According to r²SCAN on HSE06 geometries, a W substitutional in diamond (carbon) (charge +1, spin 1/2, about D2d symmetry, nucleus: C with 4 C at 1.50 to 1.56 Å, 2.61 Å from the atom with the most spin, mean of 8 alike) (remark: in a test radical the isotropic part was over 25% off the all-electron value) has a carbon-13 contact hyperfine coupling of 35.7 MHz and a ¹³C anisotropic hyperfine parameter b (A∥ = a + 2b) of 2.52 MHz.